Calculated properties

## vapor-phase ligand metathesis of BCl₃ with AlI₃ giving BCl₂I and AlClI₂
ωB97X-D3(BJ) results
r(B–I) for the bond formed in the first product: 2.11 Å
BO_Mayer(B–I) of the new bond in product 1: 1.32
Hirshfeld charge of B in the first product: 0.11 e